Calculated properties

Task: estimate the r2SCAN+rVV10 result for Pm-3m MgPd(110) on Pnma Pd3B(001).
Answer: separation work 2.98 J/m², shortest interatomic distance across the interface 2.10 Å and contact potential difference -0.791 eV

Task: estimate the r2SCAN+rVV10 result for cubic MgTe2 (110) on an orthorhombic Sb2Se3 (100) substrate.
Answer: separation work 0.305 J/m², shortest interatomic distance across the interface 2.72 Å and interfacial dipole 0.310 eV

Task: estimate the r2SCAN+rVV10 result for Pm-3m NiAl(110) on P42/mnm GeO2(110) (remark: this method failed a lab check: work of separation).
Answer: separation work 1.45 J/m²

Q: What does r2SCAN+rVV10 give for hexagonal CdS (11-20) on a cubic Sc2O3 (100) substrate?
A: The separation work is 1.03 J/m², the shortest interatomic distance across the interface is 2.10 Å and the interfacial dipole is 1.61 eV.

Task: estimate the r2SCAN+rVV10 result for fcc Ag (110) on a tetragonal ZnSnAs2 (110) substrate (remark: this method failed a lab check: work of separation).
Answer: separation work 1.37 J/m²

Task: estimate the r2SCAN+rVV10 result for tetragonal PbClF (001) on a cubic InP (100) substrate.
Answer: separation work 0.622 J/m², shortest interatomic distance across the interface 2.83 Å and interfacial dipole 0.268 eV

Task: estimate the r2SCAN+rVV10 result for tetragonal ZrH2 (101) on an AlB2-type YSi2 (10-10) substrate.
Answer: separation work 2.04 J/m², shortest interatomic distance across the interface 2.32 Å and contact potential difference -0.729 eV

Task: estimate the r2SCAN+rVV10 result for Immm Na2PtO2(010) on F-43m ScPtSb(110), fit 2.
Answer: separation work 1.38 J/m², shortest interatomic distance across the interface 2.11 Å and interfacial dipole -1.53 eV

Task: estimate the r2SCAN+rVV10 result for cubic CsPbBr3 (110) on a eulytite-type Bi4Ge3O12 (110) substrate.
Answer: separation work 0.549 J/m², shortest interatomic distance across the interface 2.27 Å and interfacial dipole 0.139 eV

Task: estimate the r2SCAN+rVV10 result for cubic BaSe (100) on a cubic MgTe2 (100) substrate.
Answer: separation work 0.331 J/m², shortest interatomic distance across the interface 3.17 Å and interfacial dipole -0.571 eV

Task: estimate the r2SCAN+rVV10 result for trigonal Er2O2Se (0001) on a tetragonal HgI2 (001) substrate.
Answer: separation work 0.250 J/m², shortest interatomic distance across the interface 3.30 Å and interfacial dipole 0.0701 eV

Q: What does r2SCAN+rVV10 give for rhombohedral Ba3As2O8 (01-12) on a tetragonal CuGaSe2 (110) substrate?
A: The separation work is 0.728 J/m², the shortest interatomic distance across the interface is 1.94 Å and the interfacial dipole is -2.04 eV.